Simulation summary

Compound; Space group; Theory; Result
Rb2PbCl4; I4/mmm; r2SCAN+rVV10; "mass density 3.37 g/cm3; formation energy with respect to competing phases 82 meV atom⁻¹; cohesive energy per atom 3.30 eV/atom"
K2Na3Cd5O5F5; Pmm2; DFT-r2SCAN; "mass density 5.32 g/cm3; formation energy with respect to competing phases 74 meV atom⁻¹; cohesive energy per atom 3.47 eV/atom"
monoclinic MnMgPN₃; Cc, monoclinic; r2SCAN+rVV10; "mass density 3.87 g/cm3; cohesive energy per atom 4.81 eV/atom"
Li3RhO3; P-1; DFT-r2SCAN; "mass density 4.61 g/cm3; formation energy with respect to competing phases 15 meV atom⁻¹; cohesive energy per atom 4.32 eV/atom"